DFT results

At the r2SCAN+rVV10 level, the 155Gd Mössbauer spectrum of TlGdSiSe4 [P21] shows a Gd isomer shift relative to the SmPd3 source of 0.57 mm/s, a Gd quadrupole coupling constant of -3.04 mm/s, a gadolinium electric field gradient (V_zz) of -6.91 ×10²¹ V/m² and an EFG asymmetry parameter η at the Gd site of 0.78. According to HSE06, K3Cu2HgCl9 [No. 12] has a maximum absolute local magnetic moment on Cu (atomic-sphere integration) of 0.66 μB.